Formula & Case & Method & Co–C distance (bond broken in the reaction) [Å] & Mayer bond order of the reaction's scissile Co–C bond & Si–O distance (bond broken in the reaction) [Å] & Mayer bond order of the reaction's scissile Si–O bond & r(Co–O) for the bond made in the reaction [Å] & Mayer bond order of the Co–O bond formed in the reaction \\
\hline
reactant complex of the gas-phase reaction CoCp(CO)2 + Si(OCH3)(OSiH3)3 → Co(CH3O)(CO)2 + Si(OSiH3)3(cyclo[CHCHCHCHCH]) & singlet; second reactant: a molecular model of a methoxy group; surface modeled: silica & ωB97X-D3(BJ) & 2.06 & 2.11 & 1.62 & 1.24 & 3.72 & 0.00 \\